Formula  Symmetry  Case  Method  Remark  Result
C  Fd-3m  Al on C's site next to Sn on C's site, charge 0, spin 1/2, about Cs symmetry, nucleus: C with 2 C at 1.45 Å, 1 Al at 1.76 Å and 1 Sn at 2.13 Å, with the most spin  r²SCAN on HSE06 geometries  -  net spin on the atom (in its Voronoi cell) 0.389 electrons
gaseous Sb(NMe2)2  -  name: bis(dimethylamido)antimony  G0W0@ωB97X-D3(BJ)//ωB97X-D3(BJ)  not checked against measurements  binding energy of occupied level 19 (counted from the highest, with levels of like energy grouped) 20.5 eV; binding energy of occupied level 20 (counted from the highest, with levels of like energy grouped) 22.8 eV; binding energy of occupied level 21 (counted from the highest, with levels of like energy grouped) 27.3 eV
m-ZrO2  -  Ru_Zr, charge +2, spin 1, about C1 symmetry, nucleus: O with 1 Ru at 2.11 Å, 3 Zr at 2.22 to 2.32 Å and 2 O at 2.38 to 2.40 Å, 2.11 Å from the atom with the most spin  HSE  the ground state is unsure  isotropic ¹⁷O hyperfine coupling a 2.55 MHz; axial ¹⁷O hyperfine coupling b (A∥ = a + 2b) 5.40 MHz; quadrupole coupling eQVzz/h of ¹⁷O -7.17 MHz; field-gradient asymmetry η 0.10; net spin on the atom (in its Voronoi cell) -0.041 electrons; net s spin on the atom (in its PAW sphere) -0.001 electrons
beta-Ga2O3  C2/m  P on O's site, on the O site with 3 Ga neighbours at a mean 1.87 Å, net spin 1 μB at charge +2 and 0 μB at charge +1, in a metastable form at charge +2  HISS  one charge is never the lowest (negative U)  mass-weighted displacement ΔQ between the charge states (+2/+1) 2.65 amu^½ Å; largest displacement of an atom between the charge states (+2/+1) 0.19 Å
V_O + 2H near the Al2O3/4H-SiC(0001) interface  -  0.8 Å into a-Al2O3 from interface 1 (a-Al2O3 on Si-face (0001) 4H-SiC)  HISS  one site in one model; one charge is only metastable; the passivant doesn't stay bonded at the defect; the same calculation in HSE06 missed its lab check  transition level above valence band of 4H-SiC (+3/+2) -0.60 eV
Si3N4/Si(111) interface with a nearby nitrogen vacancy  -  layer: amorphous Si3N4, distance from interface 1: 3.2 Å, bonded atoms: 3 Si  TASK  one site in one model; the same calculation in HSE06 missed its lab check  transition level above valence band of Si (+1/0) 0.07 eV; transition level above valence band of Si (0/-1) 0.67 eV
wurtzite GaN  P63mc  Ce_Ga, q = +1, without phonon-carrier scattering, orientational average  r²SCAN + T-matrix and Boltzmann transport  this method missed its lab check on dopants that give free carriers; the defect's scattering is probably a little low  lattice thermal conductivity at 300 K (1e17 defects/cm³) 239 W/(m K); lattice thermal conductivity at 300 K (1e18 defects/cm³) 226 W/(m K); lattice thermal conductivity at 300 K (1e19 defects/cm³) 180 W/(m K); lattice thermal conductivity at 300 K (1e20 defects/cm³) 88.5 W/(m K); lattice thermal conductivity at 300 K (1e21 defects/cm³) 25.5 W/(m K)
AlN (P63mc) with As on 2.78% of the N sites (1.3×10²¹ cm⁻³)  -  periodic array of neutral dopants, at the undoped r2SCAN lattice, no spin-orbit coupling  HSE06 on r²SCAN geometries  not checked against measurements; the valence band edge is ill-defined  calculated mean energy of the As p level in the gap (above the valence band edge) 0.89 eV; calculated bottom of the As p level in the gap (above the valence band edge) 0.59 eV; calculated top of the As p level in the gap (above the valence band edge) 1.19 eV; filling of the As p level in the gap 100 %; share on As of the As p level in the gap 39 %
1T-HfS2  P-3m1  Ni on Hf's site  HSE  this method missed its lab check  highest stable charge 0.00 e; lowest stable charge -2 e
bixbyite-structure Y2O3(111) fluorinated to 3.1 F per nm²  -  reaction Y* + 3 F* + 2 SiH4(g) → Y vacancy + YH2F(g) + 2 SiH3F(g) at a top Y atom (originally bonded to 3 O and 3 F), in-plane supercell area: 1.94 nm2  r²SCAN+rVV10  this method missed its lab check on which materials etch  overall reaction energy per atom removed 11.32 eV
polar orthorhombic (Pca21) Hf0.75Zr0.25O2 with Ga on 12.5% of the cation sites and compensating vacancies on 3.12% of the O sites  -  stress-free, one quasi-random Hf21Zr7Ga4O62 cell, uniform polarization reversal with the polar and spacer layers swapping roles  LDA  not checked against measurements  switching barrier 59.3 meV per formula unit; energy of the reversed state relative to the start, with the dopants left in place 48.7 meV per formula unit; spontaneous polarization (half the charge switched along c) 43.5 μC/cm²
hydroxylated (111)-oriented slab of bixbyite In2O3 with 3.4 bridged OH groups per nm²  -  reacted HBr (split into Br (on In) and H (on O)), adsorbed at an areal density of 0.56/nm²  r²SCAN on r²SCAN+rVV10 geometries  other products may be lower  shift of the vacuum level by the adsorbate (relative to the adsorbate-free surface) 0.37 eV
hexagonal La2O3  -  H_i–Hf_La pair, charge -1, spin 1/2, about Cs symmetry, nucleus: La with 7 O at 2.39 to 2.93 Å, with the most spin, mean of 2 alike  HSE  hardly checked against measurements for such a metal; a lower, rearranged state exists; the cell is far too small for this state; the orbital term is left out, and may be large; the isotropic part lacks core polarization  isotropic ¹³⁹La hyperfine coupling a 18.5 MHz; axial ¹³⁹La hyperfine coupling b (A∥ = a + 2b) 8.52 MHz
elementary step HCN* → CH* + N* on Al3Sc(111) (Al/Sc termination) precovered with 12.1 N nm⁻²  -  periodic surface cell of 1.16 square nanometres  optB88-vdW//rev-vdW-DF2  not checked against measurements; the surface itself rearranges; the layer rearranges into a higher form than its reference, and a lower one may exist; the layer rearranges into a lower form than its reference; the layer has a lower arrangement that the search missed; may include a further rebuilding of the surface  reaction energy (each species adsorbed separately) -1.85 eV
SiH2CH3 adsorbed on Si-terminated NbSi2(10-12) precovered with 16.9 Nb per nm²  -  1.53 nm² cell  rev-vdW-DF2  this method missed its lab check on clean surfaces; the surface itself rearranges; the layer rearranges into a lower form than its reference; an adsorbed state may be short-lived; the layer is metastable  formation energy (against CH4(g), SiH4(g) and H2(g)) -2.02 eV; change in adsorption energy from the clean surface (positive if weaker) -1.17 eV
Ge(111), with one F on each top Ge atom  -  etch step (*Ge)2GeF2 + Br(g) → (*Ge)GeBrF2 + *Ge• (Br• breaking the Ge-Ge back bond; once the site has reacted with 1 F2), 1.25 nm² cell  r²SCAN+rVV10  an adsorbed atom starts beneath the surface; its electronic state is in doubt; without the halogen atom's spin-orbit coupling  zero-point correction to the reaction energy (from the separated reactants to the product) 0.01 eV
zinc-blende GaAs  F-43m  Ga on As's site next to a vacancy of As, in its lowest form at each charge  HSE  -  transition level above valence band (0/-1) 0.54 eV; pressure coefficient of the transition level's height above the valence band (0/-1) 13 meV/GPa; pressure coefficient of the transition level's depth below the conduction band (0/-1) 104 meV/GPa
amorphous oxide of Ga and Zn in the atomic ratio 5:1  -  Ga atom (bonded to 5 O; 2.77 Å from the defect) at an O vacancy (charge 0; the missing O was bonded to 3 Ga; nearest metals Ga at 1.5 Å, Ga at 1.6 Å, Ga at 2.8 Å, Ga at 3.1 Å and Ga at 3.7 Å)  HSE06 on r²SCAN geometries  such values missed their lab check; a learned potential made the glass  quadrupole coupling C_Q of ⁷¹Ga -33.4 MHz
amorphous oxide of Ga and Zn in the atomic ratio 1:2  -  Zn atom (neighbours O at 1.89, 1.90 and 1.95 Å; nearest metal Zn at 2.83 Å; 2.84 Å from the defect) at an O vacancy (charge +2; the missing O was bonded to 4 Zn; nearest metals Zn at 2.2 Å, Zn at 2.6 Å, Zn at 2.8 Å, Ga at 3.1 Å and Zn at 3.3 Å)  r²SCAN  such values missed their lab check; a learned potential made the glass; includes a lasting rearrangement of the glass  quadrupole coupling C_Q of ⁶⁷Zn 44.8 MHz; field-gradient asymmetry η 0.21
bare Co(0001)  -  reaction Co(C5H5)(CO)* → Co(C5H5)* + CO* (further dissociation; following CoCp(CO)2 → Co(C5H5)(CO)* + CO*; the grafted Co is bonded to four Co of the surface), 0.84 nm² cell  RPBE//r²SCAN+rVV10  not checked against measurements  reaction energy -0.02 eV; reaction energy (to the product, at the best site found) -0.19 eV
amorphous oxide of Ga and Zn in the atomic ratio 2:1  -  Zn atom (bonded to 3 O; to 4 O without the defect; 2.57 Å from the defect) at an O vacancy (charge 0; the missing O was bonded to 2 Ga and 2 Zn; nearest metals Ga at 1.6 Å, Ga at 1.8 Å, Zn at 2.5 Å, Zn at 2.6 Å and Zn at 2.8 Å)  r²SCAN  such values missed their lab check; a learned potential made the glass  quadrupole coupling C_Q of ⁶⁷Zn 54.8 MHz; field-gradient asymmetry η 0.12
amorphous In-Ga-Zn oxide (In:Ga:Zn = 2:1:1)  -  H atom (neighbours In at 1.77 Å (which has 5 O); nearest O at 2.47 and 2.50 Å) at an O vacancy with one H 2.6 Å away (charge -1; as H on metal; the missing O was bonded to 3 In; the metals nearest to the vacant site are In at 1.7 Å, In at 1.8 Å, In at 2.3 Å, In at 3.1 Å and Ga at 3.4 Å)  HSE06 on r²SCAN geometries  such values missed their lab check, which had only other elements; a learned potential made the glass; it may ionize in a larger cell; metals trap two of the electrons, and in HSE06 such forms are almost never as stable as charge +1  quadrupole coupling C_Q of ²H 0.052 MHz; field-gradient asymmetry η 0.16
the reaction Ru(CH3CH(CH2)CH3)F4* → RuF4* + CH3CH(CH2)CH3* on Al/Ru-terminated RuAl(110)  -  -  harmonic transition-state theory on optB88-vdW//rev-vdW-DF2  the same calculation in rev-vdW-DF2 missed its lab check on barriers  log10 of the forward rate constant in s⁻¹ (200 °C) -5.6; log10 of the forward rate constant in s⁻¹ (300 °C) -2.5; log10 of the forward rate constant in s⁻¹ (400 °C) -0.3; log10 of the backward rate constant in s⁻¹ (300 °C, per site at unit coverages) -6.0
rhombohedral BaTiO3  R3m  Ir_Ti  r²SCAN  the spin is unsure  unpaired electrons (charge -1) 0.0; local moment on the Ir atom (charge +4, in its PAW sphere) 0.55 μB; local moment on the Ir atom (charge +3, in its PAW sphere) 0.96 μB; local moment on the Ir atom (charge +2, in its PAW sphere) 1.48 μB; local moment on the Ir atom (charge +1, in its PAW sphere) 1.08 μB; local moment on the Ir atom (charge 0, in its PAW sphere) 0.59 μB
orthorhombic (Pca2_1) Hf0.5Zr0.5O2(001) ferroelectric capacitor with V(111) electrodes at zero bias  -  8 cation planes thick, ordered alloy, bcc V strained to fit the film, abrupt single-domain model, polarization counted from cubic fluorite, at the interface that the polarization points away from  r²SCAN+rVV10  not checked against measurements; an electrode reconstructed  distance from the film's outermost cations to the electrode's first plane 2.21 Å; buckling of the electrode's first plane 0.39 Å; Bader charge of the nearer half of the electrode 4.81 e/nm²; mean Bader charge of the film's outermost O -1.34 e; greatest height of the film's O beyond its outermost cations 1.95 Å
Nb substituting for one Rh atom at a depth of 0.2 Å in Al/Rh-terminated RhAl(110)  -  -  rev-vdW-DF2  this method missed its lab check on pure metals  substitution energy (Nb taken from solid Nb, Rh returned to solid Rh) 2.48 eV; segregation energy (from the like site 4.3 Å deep, negative if this site is favored) -0.75 eV
ScAl  Pm-3m  Y_Sc  PBEsol on r²SCAN geometries  not checked against measurements  solution energy (against bulk Y and bulk Sc) 0.23 eV
formation of Zn(CH3CH)(C2H5) and NH3 from Zn(C2H5)2 and NH2 via gas-phase abstraction  -  -  ωB97M-V//ωB97X-D3(BJ)  -  Eckart tunneling factor at the highest transition state (100 °C) 4.4; Eckart tunneling factor at the highest transition state (200 °C) 2.5; Eckart tunneling factor at the highest transition state (300 °C) 1.9; Eckart tunneling factor at the highest transition state (400 °C) 1.6
zinc-blende GaSb  -  Cu_Ga, ground-state configuration in each charge state  HSE  not checked against measurements  transition level above the valence band top at a hydrostatic volume change of -1.5% (-1/-2) 0.186 eV; transition level above the valence band top at a hydrostatic volume change of +1.5% (-1/-2) 0.177 eV; transition level above the valence band top at -2% biaxial strain in the (001) plane in the most favourable orientation (-1/-2) 0.175 eV; transition level above the valence band top at +2% biaxial strain in the (001) plane in the most favourable orientation (-1/-2) 0.122 eV; transition level above the valence band top at -1% strain under uniaxial stress along [110] in the most favourable orientation (-1/-2) 0.173 eV; transition level above the valence band top at +1% strain under uniaxial stress along [110] in the most favourable orientation (-1/-2) 0.167 eV
monoclinic HfO2  -  Ti_Hf–Mg_Hf pair, N↑ − N↓ equivalent to 1 μB at q = -1 and 0 μB at q = -2  HSE  one charge is never the lowest (negative U); such energies were too low in their lab check  vertical emission energy if radiative (electron capture at charge -1) 3.27 eV
V2N  P-31m  C_i, another low-lying site, C displaces N and occupies its site, adjacent to 6 V (host N off the lattice sites), 0.01 Å from the nearest ideal N site  r²SCAN  not checked against measurements; the lowest interstitial has a host atom off its site, which may take a high barrier to reach  relative energy (above r2SCAN's most stable site, which has C next to 6 V and 1 N, host N displaced off the lattice sites; without zero-point energy) 0.06 eV
hydroxylated anatase TiO2(001), with 4.7 terminal OH per nm²  -  Cl atom (in Cl3Si; bonded to Si; one of 3 alike) of the adsorbed product of the step O-H* + SiCl4 → O-SiCl3* + HCl, coverage 0.78 per nm²  r²SCAN ΔSCF on r²SCAN+rVV10 geometries  its lab check passed, but had no case like this; the real surface's full reconstruction is left out; the product may have lower forms  core-level Cl 2p3/2 binding energy (from the vacuum level of the adsorbate-free surface, calibrated to one measured line) 205.58 eV